With r2SCAN meta-GGA, we obtain for ScC2 (P6/mmm) a volume of 8 Å³ per atom.

With DFT (PBEsol), we obtain for Mg2La2Sb2N (I4/mmm) a density of states within about 0.2 eV of the Fermi level of 0.355 states/eV per atom, a shear modulus (Hill average) of 39.64 GPa, a Young's modulus (Hill average) of 98.96 GPa, an elastic constant C11 of 113.7 GPa, an elastic constant C12 of 60.21 GPa and an elastic constant C13 of 24.71 GPa.